Computed values

Compound, Space group, Case, Method, Remark, Result
Cd3ZnTeSSe2, Pm, 3 + 3 superlattice, DFT (PBEsol), -, average volume per atom 27.0 Å^3/atom
Mg6O4SeS, "P-3m1, no. 164", 2 + 2 superlattice, DFT (PBEsol), -, electronic density of states near the Fermi level (within about 0.4 eV) 0.044 states/eV per atom
SnS2, -, "sheet, two layers, turned 180°, S over a deeper S", PBE+D3(BJ), -, interlayer binding energy of the bilayer 0.302 J/m²
VTi2ZrGe4, "Pmmm, no. 47", -, RPBE, -, electronic density of states near the Fermi level (within about 0.4 eV) 0.673 states/eV per atom
NbZrCN, "P4/nmm, no. 129", 2 + 2 superlattice, DFT (PBEsol), -, crystal density 7.625 g/cm³; average nearest-neighbor distance 2.207 Å; lattice parameter a 3.180 Å; c-axis length 9.052 Å; average distance between Zr and its 6 nearest neighbours 2.259 Å; average distance between Nb and its 6 nearest neighbours 2.248 Å
Al2ZnNa6, "C2/m, no. 12", -, DFT (PBE), -, electronic density of states near the Fermi level (within about 0.4 eV) 0.459 states/eV per atom
SiSSe, -, "sheet, two layers, parallel, Se over S", DFT (LDA), doubtful, E_vac − E_CBM 5.86 eV
3R-MoSSe, -, -, r2SCAN+rVV10, -, B_0 54 GPa
HfZrNbN3, P3m1, -, DFT (r2SCAN), -, average volume per atom 11.5 Å^3/atom
LaScTa2O8, Cm, -, r2SCAN+D3(BJ)-ATM, doubtful, conduction-band effective mass 1.59 m₀
ordered HgSi0.5Ge0.5N2, "P3m1, no. 156", 2 + 2 superlattice, DFT (PBEsol), -, average volume per atom 13.0 Å^3/atom
ZnHgCdSe3, "P3m1, no. 156", -, PET-OMat-S (machine-learned potential), -, average volume per atom 28.0 Å^3/atom